First-principles data

[r²SCAN+rVV10] Ni2MnTe3 (P21/m): elongation of the equilibrium crystal shape = 1.11, Wulff shape flatness = 2.75, Wulff area ratio A_{hkl}/A_total for the dominant form = 44 %, weighted surface energy of the Wulff shape = 0.41 J/m^2, E_f of a 5 nm nanoparticle = -0.192 eV per atom, ECS sphericity = 0.78
[r2SCAN] BaMg6Ag4 (#187): magnetic moment per atom = 0.0 μB per atom